evGW0@PBEsol run on MgZn2Se3 (magnesium zinc selenide) (space group P63mc) finished: calculated VBM–CBM gap = 2.87 eV
DFT (LDA) run on NbW3 (space group P4/mmm) finished: electronic density of states near the Fermi level (within about 0.2 eV) = 0.410 states/eV per atom, average vF = 7.817 10⁵ m/s
LDA (VWN) run on TiNbGaC (titanium niobium gallium carbide) (space group P-3m1) finished: calculated VBM–CBM gap = 0.00 eV
DFT-r2SCAN run on CsRbSn2O3 (cesium rubidium tin oxide) (space group R-3m) finished: calculated VBM–CBM gap = 1.41 eV
SevenNet-0 (machine-learned potential) run on TiNbMo4 intermetallic (space group F-43m) finished: bulk elastic modulus = 183 GPa
MACE-MPA-0+D3(BJ) (machine-learned potential) run on CaPbO3 (space group C2/m) finished: formation enthalpy = -1.95 eV per atom
PET-OMat-S (machine-learned potential) run on LaCu2P2 (lanthanum copper phosphide) (space group I4/mmm) finished: second-order elastic constant C44 = 30.22 GPa, Poisson's ratio (Voigt–Reuss–Hill average) = 0.311, aggregate compressional wave velocity VP = 4.830 km s⁻¹, S-wave velocity of the polycrystalline material = 2.531 km s⁻¹, Debye temperature ΘD from the average sound velocity = 327.6 K
PET-OMat-S (machine-learned potential) run on Ga2AlP2As (space group Imm2) (remark: without LO-TO splitting) finished: maximum zone-center phonon frequency (no LO-TO splitting) = 417 cm⁻¹
PET-OMat-S (machine-learned potential) run on TlMgBiBr6 (thallium magnesium bismuth bromide) (space group P312) (remark: without LO-TO splitting) finished: maximum zone-center phonon frequency (no LO-TO splitting) = 218 cm⁻¹
WC run on fcc Ca, +3% strain applied along the [111] axis finished: electronic density of states near the Fermi level (within about 0.2 eV) = 1.276 states/eV per atom, average vF = 3.904 10⁵ m/s, ħω_p (directional average) = 4.323 eV, ωp (basal plane) = 4.336 eV, unscreened plasma frequency along c = 4.296 eV, ρ0λ averaged over transport directions = 12.13 10⁻¹⁶ Ω m²
DFT-PBEsol run on CaO2 (calcium oxide) (space group Pna21), under biaxial strain of -2% in the (001) plane finished: lowest ω_opt(Γ) (< 0 if imaginary) = 131.9 cm⁻¹, average high-frequency dielectric constant = 3.548, orientationally averaged refractive index in the long-wavelength limit = 1.884 [expt.: unstrained CaO2 (tetragonal, I4/mmm): refractive index 1.895 (at 589 nm)]
vdW-DF3-opt1 run on La2Pt2IBr (space group C2/m) finished: formation energy referenced to the P-3m1 phases of LaPtI and LaPtBr = 1.574 meV atom⁻¹
DFT-r2SCAN run on Hg2Cu3 intermetallic (space group C2/m) finished: electronic density of states near the Fermi level (within about 0.2 eV) = 0.285 states/eV per atom, GH = 23.77 GPa, Hill-averaged Young's modulus = 66.19 GPa, Poisson's ratio (Voigt–Reuss–Hill average) = 0.393, aggregate compressional wave velocity VP = 3.245 km s⁻¹, S-wave velocity of the polycrystalline material = 1.365 km s⁻¹
DFT-r2SCAN run on Zr6MnIn2 intermetallic (space group P-62m) finished: calculated density = 7.108 g cm⁻³, avg. NN distance rNN = 2.860 angstrom, a = 8.140 angstrom, lattice parameter c = 3.387 angstrom, mean distance between the manganese site and the 6 closest atoms = 2.604 angstrom
SOGGA run on Ba2Ca8ZnCd intermetallic (space group I4/mmm) finished: electronic density of states near the Fermi level (within about 0.4 eV) = 1.158 states/eV per atom, formation energy referenced to the P4/mmm phases of BaCa4Zn and BaCa4Cd = 2.341 meV atom⁻¹
LAK run on MgZr2Ti intermetallic (space group P4/mmm) finished: formation enthalpy = 0.01 eV per atom
DFT-r2SCAN run on Sr2CuO4 (strontium copper oxide) (space group I4/mmm), under an applied pressure of 8 GPa (remark: without LO-TO splitting) finished: maximum zone-center phonon frequency (no LO-TO splitting) = 631 cm⁻¹
TM run on CaMgHgF6 (calcium magnesium mercury fluoride) (space group Imm2) finished: formation enthalpy = -3.00 eV per atom
rev-vdW-DF2 run on PtSSe (space group C2/m), under biaxial strain of +1.2% in the (100) plane finished: mean atomic volume = 21.9 Å³/atom
DFT-r2SCAN run on NaAgYInI6 (space group R3), under biaxial strain of +2% in the (0001) plane finished: lowest ω_opt(Γ) (< 0 if imaginary) = 27.64 cm⁻¹
optB88-vdW run on RuCoAl intermetallic (space group Cmcm) finished: net magnetization = 0.66 μB/atom
MACE-MPA-0 (machine-learned potential) run on Hg2Cd4SeTe5 (space group P3m1) finished: second-order elastic constant C44 = 10.18 GPa, Poisson's ratio (Voigt–Reuss–Hill average) = 0.340, aggregate compressional wave velocity VP = 2.875 km s⁻¹, S-wave velocity of the polycrystalline material = 1.415 km s⁻¹, Debye temperature ΘD from the average sound velocity = 143.4 K
WC run on InGa2Ge (indium gallium germanide) (space group P4/mmm) finished: mean atomic volume = 20.0 Å³/atom
SevenNet-0+D3(BJ) (machine-learned potential) run on SrCaSn2O6 (strontium calcium tin oxide) (space group Imm2) finished: mean atomic volume = 13.1 Å³/atom